First-principles data

compound	symmetry	case	method	remark	result
alpha-quartz germania	-	interstitial H next to the Ge vacancy, charge 0, C1 symmetry, local vibrational mode: the 2nd highest of 4, mostly of atoms other than the defect's H and O, in a phonon gap	HSE06 at r2SCAN's lattice	its lab check passed, but had no case like this	harm. freq. 777 cm⁻¹
α-cristobalite SiO2(101) surface with 4.9 single silanol groups per nm²	-	band of the Si-O stretch of OH bonded to Hf and Si (one mode per cell) at the reacting site after the step O-HfI3* + NH3 → O-HfI2(NH2)* + HI (earlier: HfI4 binds at O-H and loses I as HI), 1.6 nm² cell	r2SCAN+rVV10	such values missed their lab check in r2SCAN+rVV10; the product may have lower forms	harm. freq. 826 cm⁻¹; vibrational wavenumber in the harmonic approximation with hydrogen exchanged for deuterium 842 cm⁻¹
hydroxylated monoclinic HfO2(-111), with 2.3 terminal OH and 2.3 bridging OH per nm²	-	band of the antisymmetric stretch of H bonded to Hf and Si (mixed with the symmetric stretch of H bonded to Hf and Si; the higher in wavenumber of 2 such; one mode per cell) at the reacting site after the step O-H* + SiH3(NSi2H6) → O-SiH3* + disilazane, 1.3 nm² cell	DFT (PBEsol)	such values missed their lab check in r2SCAN+rVV10; the product may have lower forms	harm. freq. 1639 cm⁻¹
hydroxyl-covered (0001) face of alpha-Al2O3 with 15.3 bridged OH groups/nm²	-	band of the rock of CH3 bonded to Si (the 2nd highest in wavenumber of 3 such; 2 modes per cell) at the reacting site before the step O-SiMe3* + Al2Me6 → O-Al2Me5* + SiMe4 (earlier: SiMe3(NMe2) binds at O-H and loses NMe2 as HNMe2), 1.4 nm² cell	r2SCAN+rVV10	such values missed their lab check in r2SCAN+rVV10	intensity-weighted average harmonic wavenumber 761 cm⁻¹
w-aluminum nitride	-	interstitial N next to Y on the Al site, charge -1, Cs symmetry, local vibrational mode: the 2nd highest of 2, mainly a stretch of Al-N	HSE06 at r2SCAN's lattice	may lie within the host's longitudinal optical band	harm. freq. 918 cm⁻¹
bixbyite In2O3	Ia-3	Si on In's site next to Zn on In's site, charge 0, C1 symmetry, local vibrational mode: the 2nd highest of 4 found about its light atoms, mainly a stretch of O-Si	PBEsol at r2SCAN's lattice	its lab check passed, but had no case like this; the structure may be metastable in r2SCAN	harm. freq. 728 cm⁻¹
clean Ir(111) surface	-	band of the rock of CH3 bonded to Si (the highest in wavenumber of 3 such; one mode per cell) at the reacting site after the step SiMe3* → SiMe2* + Me* (earlier: SiMe3(NMe2) dissociates at its bond to NMe2), 1.0 nm² cell	DFT (PBEsol)	such values missed their lab check in r2SCAN+rVV10; the product may have lower forms	harm. freq. 813 cm⁻¹
zinc-blende indium phosphide	-	Be on the In site, charge -1, Td symmetry, local vibrational mode: the highest of 2, 3-fold degenerate	RPBE at r2SCAN's lattice	-	harmonic frequency calculated in the 64-atom host supercell with one k-point 468 cm⁻¹
otherwise H-covered Si(001)-2×1	-	band of the antisymmetric deformation of CH3 bonded to Si (2 modes per cell) at the reacting site after the step SiH3CH3(g) → SiH3* + CH3* (at the two atoms of one dimer (bare Si and bare Si)), 2.4 nm² cell	rev-vdW-DF2	the product may have lower forms	intensity-weighted average harmonic wavenumber 1397 cm⁻¹
clean Mo(110) surface	-	band of the torsion of CH3 bonded to three Mo (one mode per cell) at the reacting site before the step Me* → CH2* + H* (earlier: Me is adsorbed alone), 1.1 nm² cell	DFT (PBEsol)	such values missed their lab check in r2SCAN+rVV10	harm. freq. 469 cm⁻¹
ordered Hf0.5Zr0.5O2	Pc, no. 7	Sr on the Hf site next to C on the O site, polar orthorhombic phase, Hf and Zr in alternate (001) planes, charge -1, at a 3-fold site of O, C1 symmetry, local vibrational mode: the highest of 2, mainly a stretch of O-C	RPBE at r2SCAN's lattice	its lab check passed, but had no case like this	harm. freq. 861 cm⁻¹
A-type lanthana	-	Si on the La site, charge +1, nearly C3v symmetry, local vibrational mode: the highest of 3, 2-fold degenerate	r2SCAN meta-GGA	its lab check passed, but had no case like this	harm. freq. 863 cm⁻¹; harmonic frequency from the reduced set of displacements used to compare functionals 866 cm⁻¹; harmonic frequency with the defect's ²⁸Si replaced by ³⁰Si 849 cm⁻¹
bare beta-Si3N4 (0001)	-	band of the rock of CH3 bonded to N (mixed with the N-C stretch of CH2 bonded to C and N; N-C stretch of CH3 bonded to N; the 2nd highest in wavenumber of 3 such; 6 modes per cell) at the reacting site after the step Hf(NEtMe)4 → Hf(NEtMe)3* + NEtMe*, 1.5 nm² cell	rev-vdW-DF2	such values missed their lab check in r2SCAN+rVV10; the product may have lower forms	intensity-weighted average harmonic wavenumber 1122 cm⁻¹
hexagonal gallium nitride	-	Ca on the Ga site next to B on the Ga site, charge -1, Cs symmetry, local vibrational mode: the 6th highest of 8 found about its light atoms, in a phonon gap	r2SCAN meta-GGA	its lab check passed, but had no case like this; the structure may be metastable in r2SCAN	harm. freq. 461 cm⁻¹; ω_harm (defect B: ¹¹B → ¹⁰B) 466 cm⁻¹
amorphous InGaZnO4 with a surface OH density of 6.9 nm⁻²	-	band of the Sn-O stretch of O bonded to Ga, In and Sn (mixed with the In-O stretch of O bonded to Ga, In and Sn; Ga-O stretch of O bonded to Ga, In and Sn; one mode per cell) at the reacting site after the step O-SnMe3* + H2O → O-SnMe2(OH)* + CH4 (earlier: SnMe4 binds at O-H and loses Me as CH4), 1.2 nm² cell	DFT (PBEsol)	such values missed their lab check in r2SCAN+rVV10; one small patch, and a learned potential made the glass; another conformer than in r2SCAN+rVV10; the product may have lower forms	harm. freq. 487 cm⁻¹
cubic yttria	-	N on the O site next to Al on the Y site, charge +3, C1 symmetry, local vibrational mode: the highest of 6	RPBE at r2SCAN's lattice	its lab check passed, but had no case like this	harm. freq. 868 cm⁻¹
2×1 reconstruction of clean Si0.5Ge0.5(001)	-	band of the symmetric B-H stretch of BH2 bonded to Si (one mode per cell) at the reacting site after the step BH3(g) → BH2* + H* (at the two atoms of one dimer (bare Si and bare Si)), 2.5 nm² cell	r2SCAN+rVV10	the product may have lower forms	harm. freq. 2557 cm⁻¹; Morse-corrected vibrational frequency 2456 cm⁻¹; vibrational wavenumber in the harmonic approximation with hydrogen exchanged for deuterium 1849 cm⁻¹
Ge(100)-(2×1) with coadsorbed SH and H (one pair per dimer, all SH along one edge of the dimer row)	-	band of the symmetric C-H stretch of CH3 bonded to Si (3 modes per cell) at the reacting site after the step S-H* + SiMe3(NMe2) → S-SiMe3* + HNMe2, 1.3 nm² cell	DFT (PBEsol)	the product may have lower forms	intensity-weighted average harmonic wavenumber 2944 cm⁻¹
CuAu-type In0.5Ga0.5As	-	Zn on the Ga site next to Si on the In site, In and Ga in alternate (001) planes (the real alloy is mostly random), charge 0, C1 symmetry, local vibrational mode: the 2nd highest of 3	PBEsol at r2SCAN's lattice	-	harmonic frequency calculated in the 64-atom host supercell with one k-point 345 cm⁻¹
OH/H-terminated GaAs(110) (one OH on each surface Ga, one H on each surface As)	-	band of the bend of OH bonded to Ga (mixed with the rock of CH3 bonded to Si; the lower in wavenumber of 2 such; 2 modes per cell) at the reacting site after the step O-H* + SiMe3(NMe2) → O-SiMe3* + HNMe2, 1.4 nm² cell	DFT (PBEsol)	the product may have lower forms	intensity-weighted average harmonic wavenumber 825 cm⁻¹
bare Al(111)	-	band of the bend of CH bonded to Al and two C (mixed with the bend of CH bonded to two C; one mode per cell) at the reacting site after the step RuCp2 → Ru(C5H5)* + C5H5*, 1.1 nm² cell	r2SCAN+rVV10	such values missed their lab check in r2SCAN+rVV10; the product may have lower forms	harm. freq. 735 cm⁻¹; vibrational wavenumber in the harmonic approximation with hydrogen exchanged for deuterium 548 cm⁻¹
clean Ru(0001) surface	-	band of the skeletal bend at Si bonded to three C and three Ru (mixed with the symmetric Ru-Si stretch of Si bonded to three C and three Ru; Ru-C stretch of CH3 bonded to Ru and Si; one mode per cell) at the reacting site before the step SiMe3* → SiMe2* + Me* (earlier: SiMe3(NMe2) dissociates at its bond to NMe2), 1.0 nm² cell	DFT (PBEsol)	such values missed their lab check in r2SCAN+rVV10	harm. freq. 333 cm⁻¹
2H-molybdenum disulphide	-	N on the S site next to F on the S site, 2H polytype, at the measured lattice, charge -1, Cs symmetry, local vibrational mode: the highest of 5	RPBE	-	harm. freq. 583 cm⁻¹